{"compound": "rhombohedral ZnMgSiGeO6", "space_group": "R3", "method": "HSEsol", "remark": "doubtful: it includes the strain energy of another functional's geometry", "mixing enthalpy with respect to R3 MgZnGe2O6 and R3 MgZnSi2O6 [meV/atom]": 5.620}